According to revPBE, rhombohedral NaBiS2 (sodium bismuth disulfide) (R-3m, rhombohedral) (remark: without LO-TO splitting) has a highest phonon wavenumber at q = 0 (without LO–TO splitting) of 242 cm⁻¹. According to MACE-MPA-0 (machine-learned potential), rhombohedral ordered Al0.5InGa0.5O3 (R3, rhombohedral) (remark: without LO-TO splitting) has a highest phonon wavenumber at q = 0 (without LO–TO splitting) of 628 cm⁻¹.